First-principles data

cubic SrTiO3 (Pm-3m), Sc on Sr's site by r2SCAN → Q_Bader(Sc), q = +1 2.10 e